Calculated properties

crystal, space group, functional, E_f [eV per atom], lab value
NiHf2S4, P-1, DFT-r2SCAN, -1.54, -
LiCuCdGeSe2S2, Pmn21, r²SCAN+rVV10, -0.65, -
Ti2TaN3, P63/mmc, DFT-r2SCAN, -1.73, -
SO3, P21/c, r²SCAN+rVV10, -1.16, "formation enthalpy -454.5 kJ/mol (β, 298 K)"
LaMoO5, P-1, DFT-r2SCAN, -2.59, -
NaCaZnSiC6, P3m1, DFT-r2SCAN, -0.16, -
Ca9Lu2O12, C2/m, DFT-HSE06, -3.11, -
BiNiF6, P-1, DFT-r2SCAN, -2.23, -
Cs2InCrF6, Fm-3m, DFT-r2SCAN, -2.88, -
Ba2AgWO6, I4/m, DFT-r2SCAN, -2.36, -
KHfAsSe, R3m, DFT-r2SCAN, -1.28, -
KHf4Ta2N9, P-1, DFT-r2SCAN, -1.54, -
MgNiGa5, P4/mmm, DFT-r2SCAN, -0.15, -
KAg3Zn2Cl8, P21/m, DFT-r2SCAN, -1.18, -
CsPrF4, R-3m, r²SCAN+rVV10, -3.93, -
PtSi23O48, Cmmm, r²SCAN0, -2.85, -
GdTa7O19, P-6c2, DFT-r2SCAN, -3.20, -
ZnGa2SeS3, Pnma, HSE06+D3, -0.79, -
CsB2C4N, C2/c, r²SCAN+rVV10, -0.49, -
Cu3Ga7Al4(NH3)4Te2Se16, C2, rev-vdW-DF2, -0.52, -
Cs2HfTe3, Cmcm, r²SCAN+rVV10, -1.23, -
CsSi27Sb3, Cmmm, DFT-r2SCAN, -0.03, -
LiCuZnTe2, R3m, DFT-r2SCAN, -0.55, -
Na2Mo3Te4, P-1, r²SCAN+rVV10, -0.52, -
alpha-NaVO3, C2/c, DFT-r2SCAN, -2.50, "formation enthalpy -1145 kJ/mol (monoclinic, 298 K)"
PbZnH6F12, R-3, r²SCAN+rVV10, -1.90, -
ScSbO4, P2/c, r²SCAN+rVV10, -2.63, -
La4RhTe3, I4132, r²SCAN+rVV10, -1.54, -
Ag4Mg3TeO8, R-3m, DFT-r2SCAN, -1.50, -
Er6Pd2Si, P-62m, BEEF-vdW, -0.54, -
Ag12Ge6OS12, P1, DFT-r2SCAN, -0.29, -
CuFe7Si4O16, Pc, r²SCAN+U, -2.13, -